Crystal	Space group	Case	Method	Calculated direct band gap [eV]
RaAg2SnS4	I222, #23	(010) facet, d_slab = 10.8 Å	hybrid DFT (HSE06)	2.321
MgZn2S2Se	Imm2, #44	(100) facet, d_slab = 9.7 Å	hybrid DFT (HSE06)	3.373